First-principles data

Calculations on an O atom (bonded to 1 In, 1 Ga and 2 Zn; 2.82 Å from the defect) at an O vacancy holding one H (charge +1; as H on metal; the missing O was bonded to 2 In, 1 Ga and 1 Zn; nearest metals In at 2.0 Å, Zn at 2.1 Å, Ga at 2.2 Å, In at 2.8 Å and Zn at 3.2 Å) in glassy InGaZnO4 with HSE06 on r2SCAN geometries (remark: such values missed their lab check; a learned potential made the glass; the sign means little, as η is near 1) yield a NQCC C_Q for ¹⁷O of -2.64 MHz.